## orthorhombic AlOSc3 (space group Cmcm, No. 63)
r2SCAN+rVV10 results
net magnetization: 0.00 Bohr magnetons per atom

## monoclinic SSb2Se2 (space group P2_1/m, No. 11)
r²SCAN results
net magnetization: 0.00 Bohr magnetons per atom

## ZrAl2B4 (space group Immm)
GGA-PBEsol results
net magnetization: 0.00 Bohr magnetons per atom

## tetragonal GeK2S4Zn (space group I-4, No. 82)
r²SCAN results
net magnetization: 0.00 Bohr magnetons per atom

## cubic FeGd2H6 (space group Fm-3m, No. 225)
r²SCAN results
net magnetization: 1.78 Bohr magnetons per atom

## cubic Li3Sn4 (space group Im-3m, No. 229)
r²SCAN results
net magnetization: 0.00 Bohr magnetons per atom

## tetragonal AgLi2O4U (space group I4/mmm, No. 139)
r2SCAN+U results
net magnetization: 0.00 Bohr magnetons per atom

## WBe2 (space group Fd-3m)
r²SCAN results
net magnetization: 0.00 Bohr magnetons per atom

## monoclinic S4SbSn2Tl (space group Cm, No. 8)
r²SCAN results
net magnetization: 0.00 Bohr magnetons per atom

## cubic Al3Li4Sc (space group Im-3m, No. 229)
r²SCAN results
net magnetization: 0.00 Bohr magnetons per atom

## cubic Li7Si2 (space group Fm-3m, No. 225)
r²SCAN results
net magnetization: 0.09 Bohr magnetons per atom

## hexagonal Ir3LaSi2 (space group P6/mmm, No. 191)
r²SCAN results
net magnetization: 0.00 Bohr magnetons per atom

## orthorhombic PdSr (space group Cmcm, No. 63)
r²SCAN results
net magnetization: 0.00 Bohr magnetons per atom

## orthorhombic P2Rb2S6 (space group Immm, No. 71)
HSE results
net magnetization: 0.00 Bohr magnetons per atom

## rhombohedral Cl6RbU (space group R-3, No. 148)
r2SCAN+rVV10 results
remark: the magnetic order is undecided
net magnetization: 0.12 Bohr magnetons per atom

## Hg3V2O8 (space group P-1)
r2SCAN+rVV10 results
net magnetization: 0.00 Bohr magnetons per atom